According to r2SCAN meta-GGA, a sulfur dopant on an oxygen site (next to 2 Ta) in cubic pyrochlore calcium pyrotantalate (1 in 28) has a ΔE_sub of 4.69 eV. At the DFT (PBEsol) level, a cobalt dopant on an iridium site in MgNbIrNi [#216] (1 in 8) shows a ΔE_sub of 1.01 eV. At the r2SCAN meta-GGA level, a tungsten dopant on an indium site in chalcopyrite AISe (1 in 8) shows a ΔE_sub of 3.24 eV. According to DFT (PBEsol), Al substituting for Pt in PtCoO2 [R-3m] (1 in 7) has a ΔE_sub of -2.74 eV. At the DFT (PBEsol) level, a copper dopant on a nickel site (next to 5 Co, 4 Ni and 3 Pd) in Co4Pd3Ni3 [#8] (1 in 9) shows a ΔE_sub of 0.13 eV. According to PET-OMat-S (machine-learned potential), a titanium dopant on a rhodium site in CsCl-type rhodium aluminide (1 in 16) has a ΔE_sub of 2.52 eV. At the MACE-MPA-0 (machine-learned potential) level, a zinc dopant on an aluminum site (site 2 of 3) in InAl5N4As2 [#146] (1 in 10) shows a ΔE_sub of 1.62 eV. At the HSE06 hybrid DFT level, a cobalt dopant on an iridium site in CaIrP [#198] (1 in 8) shows a ΔE_sub of 1.41 eV.